In the lab, unstrained Fe0.7Ni0.3 (alloy, fcc, Fm-3m) shows a saturation moment per atom of 1.16 μB (powder, 5 K, 5 μm single-crystal particles, magnetization curve extrapolation). Calculations on Fe7Ni3 (space group C2/m) (+2% uniaxial strain along [001], other dimensions held) with PBEsol yield a net spin moment of 1.84 μB per atom.